DFT results

Q: What does r2SCAN+rVV10 give for rhombohedral sodium lithium cerium selenide Na4LiCe3Se8 (space group R-3m)?
A: The volumetric mass density is 4.65 g/cc.

Task: estimate the r2SCAN result for ScTi4Co5 (space group P4/mmm).
Answer: ρλ product along the least favorable axis 17.1 ×10⁻¹⁶ Ω m² and charge-current spin polarization Pj 66 %

Task: estimate the r2SCAN+U result for perovskite-type Ta2CuO6 (space group Pmmm).
Answer: calculated lowest direct bandgap 1.89 eV and calculated band gap in the presence of spin-orbit coupling 1.67 eV
As measured, Ta2CuO6 (phase not stated) has a band gap of 2.4 eV.

Q: What does HSE06 give for BaMoO4 (space group P21/m)?
A: The calculated energy band gap is 5.60 eV.
In experiments on BaMoO4 (scheelite, I41/a), the optical gap is 4.5 eV (powder, ball-milled 5 h at 500 rpm, crystallite size 24 nm, UV-Vis absorption).

Task: estimate the r2SCAN result for orthorhombic Sr2PdZnGa2 intermetallic (space group Ibam).
Answer: width of the hyperbolic frequency range 0.00 eV and average interband ε₂ between 800 and 2500 nm 28

Task: estimate the r2SCAN result for LiScSiO4 (space group Pnma).
Answer: average electron effective mass 3.80 m0

Task: estimate the r2SCAN result for orthorhombic Pd2Pt3Ga8 intermetallic (space group Cmmm).
Answer: C_abs/V of a small sphere in water (400–700 nm) 19 μm²/μm³ and C_abs/V of a small sphere in water (700–1350 nm) 4.3 μm²/μm³

Q: What does r2SCAN+rVV10 give for the 119Sn Mössbauer spectrum of tetragonal cesium tin chloride CsSn2Cl5 (space group I4/mcm)?
A: The Sn isomer shift relative to CaSnO3 or SnO2 is 4.00 mm/s, the Mössbauer quadrupole splitting of tin is -1.32 mm/s, the zz component of the Sn electric-field-gradient tensor in its principal axis system is 14.6 ×10²¹ V/m² and the EFG asymmetry parameter η at the Sn site is 0.77.

Task: estimate the r2SCAN result for hexagonal scandium palladium zinc germanide Sc3PdZn3Ge2 (space group P-62m).
Answer: zz component of the Sc electric-field-gradient tensor in its principal axis system 1.13 ×10²¹ V/m², EFG asymmetry parameter η at the Sc site 0.33, Sc quadrupolar coupling magnitude 6.01 MHz, highest ν_NQR(Sc) 1.27 MHz, zz component of the Pd electric-field-gradient tensor in its principal axis system 0.94 ×10²¹ V/m² and EFG asymmetry parameter η at the Pd site 0.00

Task: estimate the r2SCAN+U result for triclinic calcium yttrium vanadium oxide CaY2VO6 (space group P1).
Answer: C11 263 GPa, C12 135 GPa, C13 84.0 GPa, C22 251 GPa, C23 82.1 GPa and C33 160 GPa

Q: What does r2SCAN give for hexagonal Mg3RhCu2In3 intermetallic (space group P-62m)?
A: The width of the hyperbolic frequency range is 0.00 eV and the average interband ε₂ between 800 and 2500 nm is 67.

Task: estimate the r2SCAN result for hexagonal Ce3Ru4Al12 intermetallic (space group P6_3/mmc).
Answer: ρλ product along the least favorable axis 113 ×10⁻¹⁶ Ω m²